DFT results

Compound; Symmetry; Method; Incompressibility [GPa]
Br6CeCs2; P-3m1, No. 164; PET-OMat-S (machine-learned potential); 7